How well do first-principles methods describe beta-oxygen (O)?

### Density
| source | value | notes |
|---|---|---|
| r2SCAN+D3(BJ) | 1.529 g/cm³ | calculated |
| rVV10 | 1.504 g/cm³ | calculated |
| HSE06+D3 | 1.394 g/cm³ | calculated |
| lab | 1.495 g/cm³ | β, crystallographic |

### Lattice constant a
| source | value | notes |
|---|---|---|
| r2SCAN+D3(BJ) | 3.319 Å | calculated |
| lab | 3.307 Å | β, rhombohedral, 28 K, hexagonal axes |